| formula | symmetry | theory | volume [Å³/atom] |
|---|---|---|---|
| Si4C12ClF15 | P3 | r2SCAN+rVV10 | 13.6 |